DFT results

crystal & symmetry & system & method & remark & result \\
\hline
MnPt2Zn8 & Immm & (010) surface, 7.0 Å film & optB88-vdW & not the ground state & electronic density of states near the Fermi level (within about 0.2 eV) 0.433 states/eV per atom; electron spin polarization in an energy window around E$_F$ -17.44 %; maximum atom-resolved spin moment 3.764 Bohr magnetons \\
Ba$_2$Pt$_6$AlP & R$\bar{3}$m & (11$\bar{2}$0) surface plane, 6.5 Å film & WC & doubtful: it includes the strain energy of another functional's geometry & surface energy γ 1.24 J m⁻² \\